Calculated properties

| Compound | Symmetry | System | Functional | τe at 2 eV (G₀W₀) [fs] | G0W0 electron inelastic mean free path at 2 eV [nm] | G0W0 quasiparticle lifetime of holes 2 eV below the Fermi level [fs] | hot-hole inelastic mean free path λh at 2 eV from one-shot GW [nm] | G0W0 electron inelastic mean free path at 5 eV [nm] |
|---|---|---|---|---|---|---|---|---|
| Au3Pd4 | C2/m, monoclinic | start: r²SCAN | G0W0@r2SCAN | 8.6 | 10.7 | 1.6 | 0.4 | 3.1 |